Calculated properties

compound  case  functional  remark  energy of the heaped or upright form less the flat-lying form [eV]
Ta_5 cluster on the clean Ti-terminated TiN(111) surface  not reacted with the substrate  r2SCAN+rVV10  this method missed its lab check; the slab's magnetism may be an artefact  0.98
a 5-atom Cu cluster on Al(111)  unreacted with the surface  r2SCAN+rVV10  this method missed its lab check  0.86
clean GaAs(110) surface with an adsorbed Cu_4 cluster  not reacted with the substrate  DFT-PBEsol  the same calculation in r2SCAN+rVV10 missed its lab check; an atom lies within the surface; rests on an intact structure that is metastable against reacting with the surface; the flat form isn't level  -0.07
cluster of 3 Co atoms on graphene  not reacted with the substrate  rev-vdW-DF2  the same calculation in r2SCAN+rVV10 missed its lab check  -0.67
6-atom Ir nanocluster on a bare rutile TiO2(110) support  not reacted with the substrate  r2SCAN+rVV10  this method missed its lab check; the program warned about an electronic state; depends on the slab's thickness  -0.66
a 6-atom W cluster on bare θ-TaN(0001), ending in Ta  unreacted with the surface  r2SCAN+rVV10  this method missed its lab check; a larger cell may hold a lower, longer shape; the slab's magnetism may be an artefact  0.92
5-atom Ta cluster on clean W2N(001) in the tetragonal β-Mo2N structure type  not reacted with the substrate  DFT-PBEsol  the same calculation in r2SCAN+rVV10 missed its lab check; rests on an intact structure that is metastable against reacting with the surface; the surface is metastable, as it has a lower form  0.29
a 4-atom Cu cluster on bare TiC(100)  unreacted with the surface  r2SCAN+rVV10  this method missed its lab check  0.51
Ru(0001)-supported Zn6 cluster  not reacted with the substrate  r2SCAN+rVV10  this method missed its lab check; a larger cell may hold a lower, longer shape  1.08
a 5-atom Cu cluster on Ta(110)  unreacted with the surface  r2SCAN+rVV10  this method missed its lab check  1.02
a 3-atom Ti cluster on bare MgO(100)  unreacted with the surface  rev-vdW-DF2  the same calculation in r2SCAN+rVV10 missed its lab check  0.86
adsorbed Cu2 cluster on the basal plane of monolayer 1T-SnS2  not reacted with the substrate  rev-vdW-DF2  the same calculation in r2SCAN+rVV10 missed its lab check; a much lower form may have been missed; the flat form isn't level  1.79